crystal & space group & method & remark & result \\
\hline
Cd2Si2BiP3(001) & C2 & r2SCAN+rVV10 & - & ionization energy 4.46 eV \\
Ca4CuGa3 & Pmm2 & r2SCAN+rVV10 & - & heat of formation -0.41 eV per atom \\
BaZnAsF & P4/nmm & DD-RSH-CAM with spin-orbit coupling & - & theoretical excess of the smallest direct bandgap over the fundamental bandgap at the DD-RSH-CAM level 0.00 eV \\
TiCr3Ge2C2 & P3m1 & r²SCAN & the magnetic order is undecided & highest magnetic moment on any atom 2.05 μB; saturation magnetization 0.21 T; absolute value of the spin polarization at E_F 7 %; magnetic energy difference ΔE = E_other − E_FM (lowest-energy other order) -55 meV per magnetic atom \\
In5As3Se3 & Cm & r2SCANh & - & heat of formation -0.55 eV per atom \\
KSnO(AsO4) & Pna21 & HSE06 & - & theoretical direct band gap 4.31 eV; theoretical energy gap including spin-orbit interaction 4.31 eV; mass density 4.16 g/cm3; energy relative to competing phases -17 meV per atom \\
Fe13Ge2(31-1) & C2/m & r²SCAN & - & E_surf 2.39 J m⁻² \\
Sr4Ga6O13 & Iba2 & HSE06 & - & net magnetic moment μ 0.00 μB per atom \\
TaOsSi(11-21) & P-62m & r²SCAN & - & r²SCAN adsorption energy of H -0.82 eV; ΔE_OH* (r2SCAN) -1.45 eV; r²SCAN adsorption energy difference ΔE_H − ΔE_OH 0.63 eV \\
MgBeSe2 & Pna2_1 & r²SCAN & - & net magnetic moment μ 0.00 μB per atom \\
Gd2MgCo2 & Cmmm & r²SCAN & - & average volume per atom 22.2 Å³/atom \\
CaZn2F6 & Pbcn & r²SCAN & - & mass density 4.33 g/cm3; energy relative to competing phases 10 meV per atom; atomization energy per atom 4.28 eV per atom \\